Calculated properties

compound, symmetry, system, method, remark, result
LiPd2Cu2, R-3m, -, DFT (r2SCAN), -, bulk modulus 132 GPa
HfZrRu2, "Fm-3m, #225", spin-orbit: if heavy, "the Boltzmann equation for a metal (r2SCAN, scaled by Ziman's formula, with PBEsol's spin-orbit correction)", -, "phonon-limited resistivity at 77 K by Ziman's formula in r2SCAN, with any correction for spin-orbit coupling 0.92 μΩ cm"
Al3CrZr24N32, "P-3m1, #164", -, DFT (r2SCAN), the magnetic order is undecided, largest atomic moment 2.35 μB; magnetisation 0.04 T; size of the spin polarisation at Fermi level 2 %
Cs3RbPb2Ge2, "C2, #5", -, r2SCAN+rVV10, -, energy above competing phases 26 meV/atom
monoclinic InGaO3, -, -, "full matrix elements in PBEsol, on HSE06's bands", -, electron mobility from full matrix elements 280 cm²/(V s)
CuGaSi2As4, "I-42m, #121", -, DFT (r2SCAN), -, formation energy -0.2 eV/atom
CaInSi, "P3m1, #156", -, DFT (r2SCAN), -, bulk modulus 49 GPa
BiSnSe2, "R-3m, #166", (10-17) face, r2SCAN+rVV10, perhaps lowered by a distortion, surface energy 0.2 J/m2